First-principles data

RbTlTe2 (space group P63/mmc) / PBEsol / bulk modulus: 25 GPa